Mg₂BiAsP₂ (P1)
functional: SCAN+rVV10
remark: doubtful: the cell and its end members may not have kept one structure
energy of mixing ΔE_mix (reference states: Mg₂AsP₃ and Mg₂Bi₃As, both in space group C2): 37.60 meV/atom